First-principles data

CaZn2Si2 (I4/mmm) was studied in DFT-r2SCAN, where its lowest optical phonon frequency at Γ (imaginary shown as negative) equals -27.18 cm⁻¹.